Simulation summary

Calculations on an O atom (bonded to 1 In and 3 Ga; 3.08 Å from the defect) at interstitial H (charge +1; as a hydroxyl; nearest metals Zn at 2.5 Å, In at 2.7 Å, Zn at 2.7 Å, In at 2.8 Å and Ga at 3.1 Å) in amorphous In-Ga-Zn-O (In:Ga:Zn = 2:3:1) with r2SCAN meta-GGA (remark: not checked against measurements; a learned potential made the glass; includes a lasting rearrangement of the glass; without the cell's charged background, about 0.2 eV higher per unit of positive charge; with the core hole its sign may differ) yield an initial-state O 1s binding-energy shift (relative to its element's mean in the defect-free film) of 0.93 eV and an initial-state O 1s binding-energy shift (relative to the same atom without the defect) of 0.13 eV.